First-principles data

Ca3Au4Ge2 (C2/m) by r2SCAN → Ca 3d partial density of states at the Fermi level per eV per Ca atom 0.37, Au 5d partial density of states at the Fermi level per eV per Au atom 0.10, Ge 4s partial density of states at the Fermi level per eV per Ge atom 0.041, Ge 4p partial density of states at the Fermi level per eV per Ge atom 0.73
MgRhIn3 (Cmcm) by r2SCAN → Rh 4d partial density of states at the Fermi level per eV per Rh atom 0.38, In 5s partial density of states at the Fermi level per eV per In atom 0.11, In 5p partial density of states at the Fermi level per eV per In atom 0.31
Lu3Pt4 (R-3) by r2SCAN → Lu 5d partial density of states at the Fermi level per eV per Lu atom 0.34, Lu 4f partial density of states at the Fermi level per eV per Lu atom 0.002, Pt 5d partial density of states at the Fermi level per eV per Pt atom 0.12
FeRu2Ir6 (C2/m) by r2SCAN → Fe 3d partial density of states at the Fermi level per eV per Fe atom 0.77, Ru 4d partial density of states at the Fermi level per eV per Ru atom 1.03, Ir 5d partial density of states at the Fermi level per eV per Ir atom 0.78
Ti6Mn5Fe (Immm) by r2SCAN → Ti 3d partial density of states at the Fermi level per eV per Ti atom 0.58, Mn 3d partial density of states at the Fermi level per eV per Mn atom 0.90, Fe 3d partial density of states at the Fermi level per eV per Fe atom 0.57
Nd2Ni12As7 (P-6) by r2SCAN → Nd 5d partial density of states at the Fermi level per eV per Nd atom 0.46, Ni 3d partial density of states at the Fermi level per eV per Ni atom 0.55, As 4s partial density of states at the Fermi level per eV per As atom 0.022, As 4p partial density of states at the Fermi level per eV per As atom 0.26
La2AlSn (Amm2) by r2SCAN → La 5d partial density of states at the Fermi level per eV per La atom 0.70, La 4f partial density of states at the Fermi level per eV per La atom 0.047, Al 3p partial density of states at the Fermi level per eV per Al atom 0.21, Sn 5s partial density of states at the Fermi level per eV per Sn atom 0.008, Sn 5p partial density of states at the Fermi level per eV per Sn atom 0.11
Mn2VGe (Fm-3m) by r2SCAN → Mn 3d partial density of states at the Fermi level per eV per Mn atom 0.21, V 3d partial density of states at the Fermi level per eV per V atom 0.35, Ge 4s partial density of states at the Fermi level per eV per Ge atom 0.012, Ge 4p partial density of states at the Fermi level per eV per Ge atom 0.091
CaAgGe2 (Pnma) by r2SCAN → Ca 3d partial density of states at the Fermi level per eV per Ca atom 0.22, Ag 4d partial density of states at the Fermi level per eV per Ag atom 0.070, Ge 4s partial density of states at the Fermi level per eV per Ge atom 0.018, Ge 4p partial density of states at the Fermi level per eV per Ge atom 0.30
InSbTe2 (R3m) by r²SCAN+rVV10 → In 5s partial density of states at the Fermi level per eV per In atom 0.010, In 5p partial density of states at the Fermi level per eV per In atom 0.069, Sb 5s partial density of states at the Fermi level per eV per Sb atom 0.004, Sb 5p partial density of states at the Fermi level per eV per Sb atom 0.058, Te 5s partial density of states at the Fermi level per eV per Te atom 0.004, Te 5p partial density of states at the Fermi level per eV per Te atom 0.018
La6RuRhIn2 (R-3) by r2SCAN → La 5d partial density of states at the Fermi level per eV per La atom 0.53, La 4f partial density of states at the Fermi level per eV per La atom 0.062, Ru 4d partial density of states at the Fermi level per eV per Ru atom 0.10, Rh 4d partial density of states at the Fermi level per eV per Rh atom 0.076, In 5s partial density of states at the Fermi level per eV per In atom 0.010, In 5p partial density of states at the Fermi level per eV per In atom 0.50
Ca2Rh4CuAs3 (P-4m2) by r2SCAN → Ca 3d partial density of states at the Fermi level per eV per Ca atom 0.36, Rh 4d partial density of states at the Fermi level per eV per Rh atom 0.64, Cu 3d partial density of states at the Fermi level per eV per Cu atom 0.24, As 4s partial density of states at the Fermi level per eV per As atom 0.042, As 4p partial density of states at the Fermi level per eV per As atom 0.54
TbFe6Ge6 (Cmcm) by r2SCAN → Tb 5d partial density of states at the Fermi level per eV per Tb atom 0.44, Fe 3d partial density of states at the Fermi level per eV per Fe atom 0.47, Ge 4s partial density of states at the Fermi level per eV per Ge atom 0.033, Ge 4p partial density of states at the Fermi level per eV per Ge atom 0.15
Y3Au7Sn3 (P6_3/m) by r2SCAN → Y 4d partial density of states at the Fermi level per eV per Y atom 0.66, Au 5d partial density of states at the Fermi level per eV per Au atom 0.086, Sn 5s partial density of states at the Fermi level per eV per Sn atom 0.037, Sn 5p partial density of states at the Fermi level per eV per Sn atom 0.46
FeRh5 (C2/m) by r2SCAN → Fe 3d partial density of states at the Fermi level per eV per Fe atom 0.58, Rh 4d partial density of states at the Fermi level per eV per Rh atom 1.05
Ba2CaSn6 (P-3m1) by r2SCAN → Ba 5d partial density of states at the Fermi level per eV per Ba atom 0.40, Ca 3d partial density of states at the Fermi level per eV per Ca atom 0.28, Sn 5s partial density of states at the Fermi level per eV per Sn atom 0.055, Sn 5p partial density of states at the Fermi level per eV per Sn atom 0.48
SmCo2P2 (I4/mmm) by r2SCAN → Sm 5d partial density of states at the Fermi level per eV per Sm atom 0.36, Co 3d partial density of states at the Fermi level per eV per Co atom 0.53, P 3p partial density of states at the Fermi level per eV per P atom 0.18
CaY4Au5 (P4/mmm) by r2SCAN → Ca 3d partial density of states at the Fermi level per eV per Ca atom 0.40, Y 4d partial density of states at the Fermi level per eV per Y atom 0.69, Au 5d partial density of states at the Fermi level per eV per Au atom 0.076
La2Ir4SbAs3 (P-4m2) by r2SCAN → As 4p partial density of states at the Fermi level per eV per As atom 0.27
HfNb2Ga2 (P4/mbm) by r2SCAN → Hf 5d partial density of states at the Fermi level per eV per Hf atom 0.70, Nb 4d partial density of states at the Fermi level per eV per Nb atom 0.96, Ga 4s partial density of states at the Fermi level per eV per Ga atom 0.006, Ga 4p partial density of states at the Fermi level per eV per Ga atom 0.10
Au6GaAl2 (C2/c) by r2SCAN → Au 5d partial density of states at the Fermi level per eV per Au atom 0.081, Ga 4s partial density of states at the Fermi level per eV per Ga atom 0.10, Ga 4p partial density of states at the Fermi level per eV per Ga atom 0.40, Al 3p partial density of states at the Fermi level per eV per Al atom 0.38
Sc5ZrN4 (C2/m) by r2SCAN → Sc 3d partial density of states at the Fermi level per eV per Sc atom 0.46, Zr 4d partial density of states at the Fermi level per eV per Zr atom 0.47, N 2p partial density of states at the Fermi level per eV per N atom 0.048
Hf3Pd5 (P4/mmm) by r2SCAN → Hf 5d partial density of states at the Fermi level per eV per Hf atom 0.63, Pd 4d partial density of states at the Fermi level per eV per Pd atom 0.12
Ag6CoF12 (P-1) by r²SCAN+U → Ag 4d partial density of states at the Fermi level per eV per Ag atom 0.77, Co 3d partial density of states at the Fermi level per eV per Co atom 0.027, F 2p partial density of states at the Fermi level per eV per F atom 0.17
NdCo4B4 (P42/n) by r2SCAN → Nd 5d partial density of states at the Fermi level per eV per Nd atom 0.34, Co 3d partial density of states at the Fermi level per eV per Co atom 0.68, B 2p partial density of states at the Fermi level per eV per B atom 0.13
MnPd9Te2 (P4/mmm) by r2SCAN → Mn 3d partial density of states at the Fermi level per eV per Mn atom 0.15, Pd 4d partial density of states at the Fermi level per eV per Pd atom 0.59, Te 5s partial density of states at the Fermi level per eV per Te atom 0.059, Te 5p partial density of states at the Fermi level per eV per Te atom 0.95
MgZrTi2N (P4/mmm) by r2SCAN → Zr 4d partial density of states at the Fermi level per eV per Zr atom 0.95, Ti 3d partial density of states at the Fermi level per eV per Ti atom 0.96, N 2p partial density of states at the Fermi level per eV per N atom 0.059
Y6NS5 (C2/m) by r2SCAN → Y 4d partial density of states at the Fermi level per eV per Y atom 0.59, N 2p partial density of states at the Fermi level per eV per N atom 0.054, S 3p partial density of states at the Fermi level per eV per S atom 0.064
Y2Pd3 (Cmce) by r2SCAN → Y 4d partial density of states at the Fermi level per eV per Y atom 0.67, Pd 4d partial density of states at the Fermi level per eV per Pd atom 0.16
Sc4In (I4/mmm) by r2SCAN → Sc 3d partial density of states at the Fermi level per eV per Sc atom 0.58, In 5s partial density of states at the Fermi level per eV per In atom 0.017, In 5p partial density of states at the Fermi level per eV per In atom 0.18
Nb3V2Ru (Cmmm) by r2SCAN → Nb 4d partial density of states at the Fermi level per eV per Nb atom 0.61, V 3d partial density of states at the Fermi level per eV per V atom 1.12, Ru 4d partial density of states at the Fermi level per eV per Ru atom 0.36
V2Pd9Sn (P4/mmm) by r2SCAN → V 3d partial density of states at the Fermi level per eV per V atom 1.00, Pd 4d partial density of states at the Fermi level per eV per Pd atom 0.21, Sn 5s partial density of states at the Fermi level per eV per Sn atom 0.038, Sn 5p partial density of states at the Fermi level per eV per Sn atom 0.26